Simulation summary

Crystal, System, Method, Remark, Result
gas-phase dissociative ionization e⁻ + EtNH2 → C2H5⁺ + NH2 + 2 e⁻, parent molecule: ethylamine, ωB97M-V//ωB97X-D3(BJ), -, thermochemical threshold energy at 0 K 11.59 eV
"ZrO₂ with the monoclinic P21/c structure, Mg acceptors on 3.12% of the cation sublattice, O-site vacancies (1.56%) providing charge compensation", "on a (111) polar-phase template at 0% epitaxial strain, in its own energetically favored orientation, one Zr₃₁MgO₆₃ quasirandom configuration", PBEsol, not checked against measurements; the monoclinic phase is strongly distorted, "mean static permittivity (at fixed strain) 26.6; static permittivity normal to the film (at fixed strain, with its long axis at about 55° to the film's normal, its twofold axis at about 55° to the film's normal and the normal within its acute angle) 24.1; mean optical permittivity 5.22; lowest principal static permittivity (at fixed strain) 18.2; middle principal static permittivity (at fixed strain) 25.3; highest principal static permittivity (at fixed strain) 36.4"